monoclinic CdPbBr2I2 (space group C2/m), +1.12% shear strain between [010] and [001]
functional: PET-OMat-S+D3(BJ) (machine-learned potential)
E_strained − E_unstrained: 0.142 meV/atom
stress in shear: 0.115 GPa

tetragonal Al2GaP2As (space group I-4m2), +1.5% uniaxial strain along [110]
functional: GFN1-xTB (tight binding)
E_strained − E_unstrained: 0.993 meV/atom
longitudinal stress in uniaxial tension (+) or compression (−): 0.991 GPa

Mo (space group Im-3m), +0.8% biaxial strain in the (110) plane
functional: MEAM (force field)
E_strained − E_unstrained: 2.840 meV/atom
average in-plane normal stress (+ tensile, − compressive): 3.623 GPa

C15 Co2Nb (space group Fd-3m), +3% biaxial strain in the (001) plane
functional: MACE-MPA-0 (machine-learned potential)
E_strained − E_unstrained: 18.14 meV/atom
average in-plane normal stress (+ tensile, − compressive): 7.450 GPa

rhombohedral NbRb3SeTe3 (space group R3m), +2.4% biaxial strain in the (0001) plane, other dimensions held
functional: DFT-PBEsol
E_strained − E_unstrained: 3.444 meV/atom
average in-plane normal stress (+ tensile, − compressive): 0.538 GPa

CuIn2AsSe2 (space group I-4m2), -1.5% biaxial strain in the (001) plane
functional: DFT-r2SCAN
E_strained − E_unstrained: 2.558 meV/atom
average in-plane normal stress (+ tensile, − compressive): -1.081 GPa

monoclinic Sn3Pb7 (space group C2/m), -2% biaxial strain in the (001) plane
functional: DFT-PBEsol
remark: doubtful
E_strained − E_unstrained: 5.299 meV/atom

rhombohedral In7N2P4As (space group R3m), -2.25% uniaxial strain along [11-20]
functional: GFN1-xTB (tight binding)
E_strained − E_unstrained: 2.343 meV/atom
longitudinal stress in uniaxial tension (+) or compression (−): -1.342 GPa